Simulation summary

* LaNiSb(11-20) slab (space group P63/mmc), 4.4 Å film: HSEsol (remark: doubtful: this k-mesh is coarse for a metal) conduction band minimum below the vacuum level 3.51 eV
* 4H-SiC (space group P63mc), (10-10) surface, 5.3 Å film, hydrogen-capped: GGA-PBEsol conduction band minimum below the vacuum level 2.05 eV
* HfSeTe (space group Cm), atomically thin sheet, 1 layer: r2SCAN meta-GGA conduction band minimum below the vacuum level 4.81 eV
* ClOTb(100) slab (space group P4/nmm), 5.8 Å film: HSE06 hybrid DFT conduction band minimum below the vacuum level 1.49 eV
* Cu2SiS2Se (space group Imm2), (010) surface, 5.5 Å film: mBEEF conduction band minimum below the vacuum level 4.05 eV
* Cu2GeMgSe4(100) slab (space group I-42m), 8.6 Å film: GGA-PBEsol conduction band minimum below the vacuum level 4.61 eV
* Ga3AlN4 (space group R3m), (11-20) surface, 4.7 Å film: r2SCAN meta-GGA conduction band minimum below the vacuum level 3.94 eV
* Cs2LiSb(010) slab (space group Cmcm), 21.8 Å film: SG4 conduction band minimum below the vacuum level 1.98 eV
* CaFHO(100) slab (space group Pmn21), 7.0 Å film: DFT-LDA conduction band minimum below the vacuum level 2.12 eV
* ZrTi2SiO8 (space group Cmmm), (010) surface, 9.7 Å film: HISS conduction band minimum below the vacuum level 4.95 eV
* HfSn4SSe9, sheet: HISS (remark: doubtful) conduction band minimum below the vacuum level 5.48 eV
* SrSn2Te3 (space group P-3m1), (11-20) surface, 6.8 Å film: HISS conduction band minimum below the vacuum level 3.74 eV
* Ag2GeS4Sr(001) slab (space group I222), 11.4 Å film: HISS+SOC conduction band minimum below the vacuum level 3.37 eV
* Rb2PdI6 (space group I4/m), (101) surface, 6.3 Å film: r2SCAN meta-GGA conduction band minimum below the vacuum level 5.18 eV
* AsBa3Na3Sb2(10-10) slab (space group P-62m), 7.2 Å film: HSE06 hybrid DFT conduction band minimum below the vacuum level 2.38 eV
* Li2O3Pb, thin film exposing the (010) face, about 14 Å thick, with Sn for the outermost Pb: HISS+SOC conduction band minimum below the vacuum level 4.39 eV
* NaCd4P3 (space group R-3m), (11-20) surface, 4.3 Å film: GGA-PBEsol conduction band minimum below the vacuum level 2.89 eV
* Cd3Cl2O2(001) slab (space group P21/c), 8.9 Å film: EV93 conduction band minimum below the vacuum level 3.91 eV
* YInSe3 (space group P3m1), sheet, 1 layer: DFT-LDA (remark: doubtful) conduction band minimum below the vacuum level 6.56 eV
* BiSb3Te6, thin film exposing the (010) face, about 8 Å thick (on the ordered crystal's own axes), with Se for the outermost Te: HSE06 hybrid DFT conduction band minimum below the vacuum level 4.20 eV
* Hf2Se5SnTe (space group Cm), atomically thin sheet, 1 layer: DFT-LDA (remark: doubtful) conduction band minimum below the vacuum level 5.66 eV
* CN2Pb (space group Pnma), atomically thin sheet, 2 layers: rev-vdW-DF2 conduction band minimum below the vacuum level 2.86 eV
* Hg4MgSTe4(100) slab (space group I-4m2), 6.8 Å film: r2SCAN meta-GGA conduction band minimum below the vacuum level 4.35 eV
* CuS4SrTa(010) slab (space group P21/m), 8.3 Å film: GGA-PBEsol conduction band minimum below the vacuum level 3.74 eV
* GdLuO3(001) slab (space group Pnma), 11.2 Å film: HISS conduction band minimum below the vacuum level 1.71 eV
* CdHg2Se2Te(100) slab (space group Cmc21), 19.8 Å film: HISS conduction band minimum below the vacuum level 4.64 eV
* O6Pt2Sn (space group C2/m), atomically thin sheet, 1 layer: HISS+SOC conduction band minimum below the vacuum level 4.51 eV
* GeOSe2Sr(100) slab (space group P212121), 9.3 Å film: r2SCAN+rVV10 conduction band minimum below the vacuum level 3.45 eV
* Cl2H2MgO(001) slab (space group Pnma), 5.6 Å film: GGA-PBEsol conduction band minimum below the vacuum level 1.78 eV
* Cs2SrPb2Se4 (space group C2/m), (010) surface, 8.6 Å film: HSE06 hybrid DFT conduction band minimum below the vacuum level 2.17 eV
* Al3BNP3(010) slab (space group Cm), 7.0 Å film: GGA-PBEsol conduction band minimum below the vacuum level 4.30 eV
* Br3CsZn(001) slab (space group C2/m), 11.6 Å film: GAM conduction band minimum below the vacuum level 2.40 eV